Computed values

optB88-vdW on rev-vdW-DF2 geometries run on clean Co(0001), ordered monolayer of the carboxylic acid C11H5F17O2 (R-COOH → RCOO* + ½ H2, R = 1H,1H,2H,2H-perfluorodecyl), 3.17 molecules/nm², 1 per cell (remark: not checked against measurements; noisy by about 0.05 eV) finished: bare-substrate work function = 5.24 eV